DFT results

Within r2SCAN+rVV10, a free-standing (111) film of 5 cation layers cut from monoclinic (P21/c) Hf0.5Zr0.5O2 (Hf and Zr in alternate planes, with 1 × (O replaced by 2 Cl) on each face per 49 Å² cell) (remark: not checked against measurements) is found to have a mean bond length of surface oxygen with 4 cation neighbours of 2.18 Å, an average Bader charge of 4-fold coordinated surface O of -1.35 e, a bond length averaged over surface chlorine atoms attached to 1 cation of 2.47 Å and a mean net atomic charge from Bader analysis for surface chlorine bound to 1 cation of -0.68 e. a slab model of the orthorhombic Pca21 ZrO2 (111) surface (free-standing, 8 cation layers) (polarization along c, 1 F⁻ adsorbed on the positive surface and 1 O replaced by F on the negative surface per 46 Å² cell) was studied in r2SCAN+rVV10 (remark: not checked against measurements), where its average bond length d_avg of O coordinated to 4 metal atoms at the surface with positive polarization charge equals 2.20 Å and its avg. Bader charge of O (CN = 4, +P surface) equals -1.35 e.